DFT results

RbCsZnO2 in I4mm by SevenNet-l3i5 (machine-learned potential) (remark: without LO-TO splitting) => highest phonon wavenumber at q = 0 (without LO–TO splitting) 784 1/cm
Cd3Hg2Se2Te3 in R3m by PET-OMAD-S (machine-learned potential) => modulus of rigidity (Hill average) 13.49 GPa, Young's modulus (Voigt–Reuss–Hill average) 36.68 GPa, C11 65.98 GPa, C12 33.78 GPa, C13 30.14 GPa, C33 70.29 GPa
Pt3Al in Pm-3m by MEAM (force field) => cell volume per atom 14.5 Å³/atom
Mg3BN3 in P4/mmm by DFT-HSE06 => effective mass of electrons 0.32 m0
MnAlF5 in Immm by DFT-HSE06 (remark: without LO-TO splitting) => highest phonon wavenumber at q = 0 (without LO–TO splitting) 655 1/cm
Na3H2At in I4/mmm, (001)-plane biaxial strain: +2%, cell clamped out of plane by DFT-r2SCAN => total (electronic + ionic) dielectric constant 11.3
Mg3Hf2TiIr3Ga3 in Imm2 by DFT-HSE06 => highest Gamma-point phonon wavenumber of the calculated cell 366.8 1/cm, E_mix (ref. MgTiIrGa and MgHfIrGa, both F-43m) -0.763 meV atom⁻¹
Cs4Au2HCl in P2/m by HISS => bulk modulus 10 GPa
Hf4Au4InGa3 in P-43m by HSE12 => calculated energy gap 0.86 eV
ordered FeSi0.75Ge0.25 in Im-3m by DFT-HSE06 => calculated energy gap 0.00 eV
InGa6Sb7 in I-4m2 by PET-MAD-S 1.6 (machine-learned potential) (remark: without LO-TO splitting) => highest phonon wavenumber at q = 0 (without LO–TO splitting) 225 1/cm
In2Sb2S3Te3 in R-3m by r2SCAN+D3(BJ) (remark: doubtful) => density of states within about 0.2 eV of the Fermi energy 0.221 states/eV per atom